Computed values

Within SCAN+rVV10, monoclinic Ga₃AlN₂P₂ [Cm] (remark: doubtful: it includes the strain energy of another functional's geometry) is found to have a formation energy from the elements of -0.49 eV per atom. Within AM05, gamma-molybdenum monocarbide [P6̄m2] ((0001) biaxial strain, ε = -2%) is found to have a near-Fermi-level density of states (DOS, window half-width ≈ 0.2 eV) of 0.209 states/eV per atom, an average band velocity magnitude at EF of 5.631 10⁵ m/s, an E_strain of 21.99 meV atom⁻¹ and an average in-plane stress (σxx + σyy)/2 (tensile > 0) of -17.59 GPa. Within DFT (r2SCAN), hexagonal NbNi₆Si [P6̄m2] is found to have a basal-plane resistivity due to electron-phonon scattering at 300 K of 33.96 μΩ·cm, a ρph(300 K) along c of 9.777 μΩ·cm, an electron-phonon mass enhancement parameter λ of 0.133 and a mean free path of electrons at 300 K of 11.12 nm. Within r2SCANh, orthorhombic ordered BaSe₀.₂₅Te₀.₇₅ [Pmmm] ((001) biaxial strain, ε = -2.4%) is found to have a calculated E_gap of 2.36 eV.